Calculations on N atoms dispersed at random in the lattice interstices of NiSi (Pnma, No. 62) (6.2 per 100 lattice sites) with PBEsol (remark: a cell changed shape, which a film might not allow) yield a Fermi-level DOS per atom of 0.32 states/(eV atom). With PBEsol, we obtain for 6-atom molybdenum cluster on the (110) surface of tungsten (unreacted with the surface) (remark: the same calculation in r2SCAN+rVV10 missed its lab check) an energy of the heaped or upright form less the flat-lying form of 2.00 eV. With HSE06, we obtain for m-HfO2 (space group P21/c) with substitutional Al at 6.25% and Ce at 3.12% of cation sites plus charge-compensating vacancies at 1.56% of O sites (stress-free, one quasi-random Hf29Al2CeO63 cell) a mean static relative permittivity at constant strain of 17.8, a minimum principal value of the static relative permittivity tensor at fixed strain of 15.5, a middle eigenvalue of the static dielectric tensor at fixed strain of 18.9 and a maximum principal static dielectric constant, strain-clamped of 19.2. With DLPNO-CCSD(T)/CBS//B3LYP-D4 plus ωB97M-V/SMD solvation with no outer waters, we obtain for the aqueous equilibrium [TeOF5]⁻ + HF ⇌ [TeF6(OH)]⁻ (remark: not checked against measurements, and ωB97M-V/SMD's mean absolute error on binding constants is 8.1 log units) a base-10 logarithm of the equilibrium constant at 25 °C of -13.8. Calculations on trifluoroacetylacetone (enol) adsorbed on bare TiN(100) (coverage 0.86 per nm², intact) with vdW-DF2 (remark: at best metastable, as a reacted form is lower in r2SCAN+rVV10) yield a closest bonding distance of adsorbate O to surface Ti of 1.98 Å. Calculations on a pair made of a Si-for-Ga substitution and a vacant Ga site in wurtzite GaN (P6_3mc, No. 186) (charge 0, spin 1, about C1 symmetry, nucleus: Ga with 4 N at 1.93 to 1.95 Å, 1.93 Å from the atom with the most spin) with HSE06 (remark: the ground state is unsure) yield a ⁶⁹Ga quadrupole coupling constant of 9.36 MHz, an EFG asymmetry parameter η of 0.74, an atomic spin population (Voronoi partitioning) of -0.002 electrons, a spin-up minus spin-down s occupation in the atom's PAW sphere of -0.005 electrons, a p contribution to the site's PAW-sphere spin magnetisation of -0.010 electrons and an integrated d spin density inside the atomic PAW sphere of 0.010 electrons. With CCSD(T)//ωB97X-D3(BJ), we obtain for the gas-phase dissociation CF3COMe → CF3CO + CH3 (parent molecule: 1,1,1-trifluoroacetone) (remark: not checked against measurements) a D_0 of 3.79 eV. Calculations on the Li interstitial in α-Al2O3 with r2SCAN yield a lithium Bader net charge at a total defect charge of +1 of 0.86 e. With r2SCAN, we obtain for the 96 O atoms in amorphous InGaZnO4 (defect-free, quenched sample 5) (remark: not checked against measurements; a learned potential made the glass) a site-averaged initial-state O 1s core-electron binding energy (CEBE) shift in the 2 In + 1 Ga + 1 Zn coordination environment (6 sites, zero at the mean of all O) of 0.03 eV, a mean initial-state ΔEB(O 1s) for the 3 sites with 2 In + 1 Zn coordination (zero at the mean of all O sites) of -0.19 eV, a mean initial-state ΔEB(O 1s) for the 4 sites with 2 In + 2 Zn coordination (zero at the mean of all O sites) of -0.07 eV, a mean initial-state ΔEB(O 1s) for the 7 sites with 3 In + 1 Ga coordination (zero at the mean of all O sites) of 0.12 eV, a mean initial-state ΔEB(O 1s) for the 5 sites with 3 In + 1 Zn coordination (zero at the mean of all O sites) of -0.02 eV and a mean initial-state ΔEB(O 1s) for the 4 sites with 1 In + 2 Ga coordination (zero at the mean of all O sites) of 0.00 eV. Calculations on interstitial Pd in hexagonal La2O3 (P-3m1) with DD-RSH-CAM (remark: a lower state may be missing; less sure for a partly filled d or f shell; r2SCAN misplaces the host's 4f levels; the host's gap may be too wide; this method missed its lab check) yield a (2+/4+) thermodynamic transition level above the valence band edge of 1.50 eV, a (2+/4+) thermodynamic transition level below the conduction band edge of 4.78 eV, a (+/2+) thermodynamic transition level above the valence band edge of 2.65 eV, a (+/2+) thermodynamic transition level below the conduction band edge of 3.63 eV, a (0/+) thermodynamic transition level above the valence band edge of 3.36 eV and a (0/+) thermodynamic transition level below the conduction band edge of 2.92 eV. With transition-state theory on optB88-vdW//r²SCAN+rVV10, we obtain for the reaction Ru(C6H6)(chd) → Ru(C6H6)* + chd (Ru(C6H6)(chd) = (benzene)(1,3-cyclohexadiene)ruthenium) at a full inhibitor layer of bis(dimethylamino)dimethylsilane (bound by SiMe2(NMe2)2 + H* → SiC4H12N* + C2H7N; 2.1 per nm²), less one molecule per cell, on a-SiO2 with an OH site density of 4.1 sites/nm² (1.45 nm² cell, gas at 10 Pa) (remark: not checked against measurements; from a constrained structure, not a true saddle; one patch of a glass that a learned potential made; the constraint may raise the top; the reference layer relaxed to a lower form; the slab has a lower form; the true top may be higher; with estimated vibrations) a log10 of the forward rate constant from the adsorbed state (s⁻¹) at 250 °C of -20.5. With PBEsol on r²SCAN+rVV10 geometries, we obtain for SrTiO3 perovskite ((110) film clamped to the lattice of SrMoO3, space group P1, pseudocubic axes a ≤ b) (remark: not checked against measurements; its symmetry isn't settled) a site-averaged aa component of the Sr Born effective charge tensor of 2.53 e, a mean Born effective charge Z*bb of Sr of 2.54 e, a mean Sr Born charge Z* parallel to the c axis of 2.58 e, a site-averaged aa component of the Ti Born effective charge tensor of 6.90 e, a mean Born effective charge Z*bb of Ti of 6.86 e and a mean Ti Born charge Z* parallel to the c axis of 6.45 e. Calculations on a Hf atom (in Cl3Hf; bonded to 3 Cl, and to 3 N of the surface) of the adsorbed product of the step N-H* + HfCl4 → N-HfCl3* + HCl on a-Si3N4 with 4.3 NH2 sites and 4.3 NH sites per nm² of surface (coverage 0.86 per nm²) with HSE06 ΔSCF on r²SCAN+rVV10 geometries (remark: not checked against measurements; one small patch, and a learned potential made the glass; the surface is metastable, as it has a lower form; the product may have lower forms; less sure, as electrons probably drifted into a level that the hole pulls down; less sure for a transition metal in a compound) yield a Hf 4f7/2 XPS peak shift in binding energy, referenced to Hf with 4 bonded Cl neighbours in HfCl4 vapour of -3.44 eV. With PBE0-D3(BJ) on r²SCAN+rVV10 geometries, we obtain for one NH3 molecule in hydrogenated amorphous silicon nitride (SiN:H) with 20% H (modelled as Si44N62H26) (at one cell's lowest site, centred 2.24 Å from the nearest atom of the undisturbed glass, closest contact N to Si 1.83 Å) (remark: not checked against measurements; the glass is a bond-switching model; bonds of the glass change; for the intact gas, which may also react with the glass) a binding energy of the dissolved species in the host (free gas as zero, negative if bound) of -1.18 eV. With B2GP-PLYP-D3(BJ)//ωB97X-D3(BJ), we obtain for the gas-phase dissociative ionization e⁻ + SnF4(PMe3) → SnF3(PMe3)⁺ (as loosely held pieces) + F + 2 e⁻ (remark: not checked against measurements) an Eth (thermochemical, 0 K) of 9.74 eV. With r²SCAN+rVV10, we obtain for a full inhibitor layer of acetic acid (bound by AcOH + H* → C2H3O2* + H2) on H-passivated Si(100)-2×1 with each dimer atom bonded to one H (1.18 nm² cell, 6.8 molecules per nm²) (remark: this layer may not form) a top of the occupied states of the slab on the absolute (vacuum) energy scale of -3.82 eV and a vacuum-referenced conduction band minimum (CBM) of the slab of -2.27 eV.